rhombohedral Ge4Te3Se [R3m] by MACE-MPA-0 (machine-learned potential) → volume per atom 27.3 Å^3/atom
orthorhombic Co2NiSi6 [Immm] by PBEsol → density of states within about 0.2 eV of the Fermi energy 0.208 states/eV per atom
orthorhombic Zr3WRu2Si3 [Amm2] by PBE → a 3.535 Å, unit-cell edge length b 11.89 Å, cell length c 6.969 Å, density ρ 8.436 g/cm³, mean nearest-neighbor separation 2.589 Å, shortest interatomic distance 2.443 Å
tetragonal FeTe [P4/nmm], sheet, 1 layer by PBE+D2 → total magnetic moment per atom 1.08 μ_B/atom
CdCl2-type nickel chloride [R-3m], freestanding sheet, 3-layer by PBE+D2 → theoretical band gap Eg 0.97 eV [measured: bulk NiCl2 (R-3m): band gap = 4.7 eV]
ZrTiGeSi3 [C2], (100) surface, 6.6 Å film by PBE → surface energy 1.57 J/m^2
trigonal GaAl2PAs2 [P3m1], V_Ga^{×}, supercell of 24 atoms by PBE → theoretical largest Eg near the Fermi energy 1.117 eV, theoretical energy gap between occupied and unoccupied states 0.000 eV
trigonal MgZn2S2Se [P3m1] by PBE0@PBE → theoretical minimum direct band gap 3.637 eV
monoclinic Mo2S3Se [Cm] by PBE+D3(BJ) → average interlayer distance d 6.128 Å
monoclinic Ti2BC [P21/m] by LDA → theoretical band gap Eg 0.00 eV
EuRu4P12 [Im-3], neutral Eu interstitial, 34-atom cell by r²SCAN (remark: doubtful) → density of states within about 0.4 eV of the Fermi energy 0.312 states/eV per atom, spin polarisation near the Fermi level 48.93 %
AlAs, (110) film, about 10 Å thick, with N for the outermost As by PBE → workfunction 4.69 eV
monoclinic Sn3GeSi8 [C2] by LDA (remark: doubtful: it relaxed to a cell whose proportions differ from the given one's by over 8%) → volume per atom 23.1 Å^3/atom
tetragonal B2SbAs [P-4m2] by HSE06 (remark: doubtful: it includes the strain energy of another functional's geometry) → mixing enthalpy with respect to F-43m BSb and F-43m BAs 70.70 meV per atom
rhombohedral KLuF4 (potassium lutetium tetrafluoride) [R-3m], (11-20) surface plane, d_slab = 3.9 Å by optB88-vdW (remark: doubtful: it includes the strain energy of another functional's geometry) → surface energy 0.41 J/m^2
orthorhombic Ba3P4 [Fdd2], (010) surface plane, d_slab = 18.3 Å by PBE → ionization potential 2.84 eV
cinnabar-type mercury telluride, (10-10) surface plane, d_slab = 13.7 Å by PBEsol+D3(BJ) → electron affinity χ 3.95 eV [measured: HgTe (F-43m): electron affinity = 5.5 eV]
rhombohedral AlCu [R-3m], (10-10) surface plane, d_slab = 6.4 Å by EAM (force field) → surface energy 1.43 J/m^2
tetragonal Al2PAs [P-4m2] by PBE → a 3.971 Å, cell length c 5.618 Å, density ρ 2.996 g/cm³, mean nearest-neighbor separation 2.418 Å, average distance d_avg from Al to the 4 nearest atoms 2.433 Å
IrSbTe [Pca21] by PBE (remark: doubtful: it includes the strain energy of another functional's geometry) → ΔHf -0.40 eV per atom
MgCd2ZnS4 [Amm2] by PBEsol → CBM effective mass 0.18 m₀
orthorhombic FePdNi [Imm2], (010) surface plane, d_slab = 8.8 Å by LDA → workfunction 4.96 eV
GaAlPAs [P3m1], Si substituting for Ga (next to 3 As and 1 P), 1 in 8 by LDA (remark: doubtful) → net μ_spin per cell 0.000 Bohr magnetons, largest on-site spin moment 0.000 Bohr magnetons
ferrotapiolite (iron(II) tantalate), (100) surface plane, d_slab = 4.8 Å by PET-OMat-S (machine-learned potential) → surface energy 0.90 J/m^2